WAlN2 [P3m1], (11-20) surface, 6.0 Å film
functional: DFT-PBE
electron affinity: 3.5 eV

Al2 Th3 [P4/mbm], Sr_Th center (14-fold site), 1 in 18
functional: DFT-r2SCAN
remark: doubtful: the cell's symmetry or starting geometry may have kept it from a lower structure
lattice constant a: 8.584 Å
lattice constant c: 3.791 Å
mean distance from the doped site to its 14 nearest neighbours: 3.703 Å
change in volume per atom: 1.336 %

Ca1 F2 [Fm-3m], O_F center, 1 in 32
functional: DFT-PBEsol
lattice constant a: 5.425 Å
mean distance from the doped site to its 4 nearest neighbours: 2.367 Å
change in volume per atom: 0.277 %

Si-XII, V_Si⁰ center (site 2 of 2), 32-atom cell, from the pure elements
functional: DFT-PBEsol
remark: doubtful: it includes the strain energy of another functional's geometry
formation energy: 2.7 eV

Ge1 Si7 W4 [Amm2], V_Si⁰ center (site 5 of 5), 24-atom cell
functional: DFT (LDA)
density of states within about 0.4 eV of the Fermi level: 0.326 states/eV per atom

Al3 Ga1 O8 Zn2 [R-3m]
functional: DFT-PBEsol
electron effective mass: 0.32 m_e

inverse Heusler Cr₂CoAl
functional: DFT-PBEsol
remark: doubtful: it includes the strain energy of another functional's geometry
formation energy: -0.1 eV/atom

C1 Ge1 Si2 [P3m1], (11-20)-oriented surface, 5.2 Å film
functional: rev-vdW-DF2
remark: doubtful: it includes the strain energy of another functional's geometry
surface energy: 1.2 J/m2